{"formula": "CrFeNi2", "sg": "P4/mmm", "xc": "r2SCAN", "real part of the dielectric function at 633 nm": -5.2, "optical dielectric constant (imaginary part, 633 nm)": 48}
{"formula": "CsRbLiI3", "sg": "Cmcm", "xc": "r2SCAN+rVV10", "theoretical band-gap energy [eV]": 4.33}
{"formula": "Ta2CoB2", "sg": "P4/mbm", "xc": "r2SCAN", "electron occupation of the 5d subshell per tantalum atom": 4.0, "EF-referenced center of mass of the occupied Ta 5d partial DOS [eV]": -3.78, "electron occupation of the 3d subshell per cobalt atom": 7.6, "EF-referenced center of mass of the occupied Co 3d partial DOS [eV]": -3.31, "electron occupation of the 2p subshell per boron atom": 2.7, "EF-referenced center of mass of the occupied B 2p partial DOS [eV]": -4.56}
{"formula": "α-anhydrous magnesium chloride", "sg": "R-3m", "xc": "r2SCAN+rVV10", "EFG tensor eigenvalue Vzz for Mg [×10²¹ V/m²]": 0.25, "Mg-site field-gradient asymmetry parameter": 0.00, "Mg quadrupolar coupling constant CQ (absolute value) [MHz]": 1.21, "maximum magnesium nuclear quadrupole resonance (NQR) frequency [MHz]": 0.363, "EFG tensor eigenvalue Vzz for Cl [×10²¹ V/m²]": -2.23, "Cl-site field-gradient asymmetry parameter": 0.00}